isotropic Eliashberg theory in PBEsol predicts that YPd2B2C (space group I4/mmm) has a T_c (isotropic Migdal–Eliashberg) of 20.8 K. In experiments on it, the superconducting temperature is 23 K (approximate).